Computed values

crystal & symmetry & case & theory & Néel temperature by the fit to orders [K] & observed \\
\hline
Rb2NiCoCl6 & P4/mmm & transition: Néel & r2SCAN+U+rVV10 fit to orders, Monte Carlo & 272 & - \\
9R-cesium nickel fluoride & - & - & r2SCAN+U fit to orders, Monte Carlo & 51 & CsNiF3 (hexagonal): Néel temperature = 2.66 K (three-dimensional long-range order of ferromagnetic chains) \\
Sr2Mn2BiAs3 & Imm2 & transition: Néel & r2SCAN fit to orders, Monte Carlo & 273 & - \\
thallium manganese chloride & Pnma & transition: Néel & r2SCAN+U fit to orders, Monte Carlo & 88 & TlMnCl3 (phase not stated): Néel temperature = 118 K (weakly ferromagnetic at 108 K) \\
CuFeS2 & I-42d & transition: Néel & r2SCAN fit to orders, Monte Carlo & 865 & Néel temperature = 815 K \\
MnO & Cmc21 & transition: Néel & r2SCAN+U fit to orders, Monte Carlo & 199 & MnO (rock salt, Fm-3m): Néel temperature = 118 K \\
CsMnCl3 & Pm-3m & - & r2SCAN+U fit to orders, Monte Carlo & 73 & CsMnCl3 (CsMnCl3 I (rhombohedral, 9-layer), R-3m): Néel temperature = 67 K (neutron diffraction) \\
SrMnCl4 & I41/a & - & r2SCAN+U+rVV10 fit to orders, Monte Carlo & 7 & - \\
orthorhombic lanthanum ferrite & - & transition: Néel & r2SCAN+U fit to orders, Monte Carlo & 612 & Néel temperature = 738 K (perovskite, Fe sublattice ordering, slightly canted) \\
CoFeO(PO4) & C2/c & transition: Néel & r2SCAN+rVV10 fit to orders, Monte Carlo & 385 & - \\
CdCoTe2 & Pmc2_1 & transition: Néel & r2SCAN+rVV10 fit to orders, Monte Carlo & 308 & - \\
CsFeO2 & P2_12_12_1 & transition: Néel & r2SCAN fit to orders, Monte Carlo & 1189 & - \\
RbCr2Cl5 & Cmmm & transition: Néel & r2SCAN+U+rVV10 fit to orders, Monte Carlo & 111 & - \\
K2Ni2CoF9 & P4/nmm & - & r2SCAN+U fit to orders, Monte Carlo & 291 & - \\
CsCrBr2Cl & Cc & transition: Néel & r2SCAN+rVV10 fit to orders, Monte Carlo & 233 & - \\
Tl2MnCl5 & P4/mmm & - & r2SCAN+U fit to orders, Monte Carlo & 71 & - \\
barium nickel fluoride & Cmc2_1 & - & r2SCAN+U fit to orders, Monte Carlo & 44 & Néel temperature = 70 K (BaMnF4 type, antiferromagnetic order below this temperature, magnetic susceptibility) \\
cobalt(II) fluoride & P4_2/mnm & - & r2SCAN+U fit to orders, Monte Carlo & 28 & Néel temperature = 38 K (tetragonal) \\
chromium(III) fluoride & R-3c & - & r2SCAN+U fit to orders, Monte Carlo & 24 & Néel temperature = 69.8 K (VF3 type, canted antiferromagnet) \\
MnTcO3 & R32 & transition: Néel & r2SCAN+U fit to orders, Monte Carlo & 436 & - \\
TlFeO2 & Ima2 & transition: Néel & r2SCAN+U fit to orders, Monte Carlo & 752 & - \\
CsNiPdF5 & Imma & - & r2SCAN+U fit to orders, Monte Carlo & 19 & - \\
RbVF3 & Pm-3m & - & r2SCAN+U+rVV10 fit to orders, Monte Carlo & 98 & Néel temperature = 130 K (cubic perovskite) \\
CoAsO4 & Cmcm & transition: Néel & r2SCAN+U fit to orders, Monte Carlo & 95 & - \\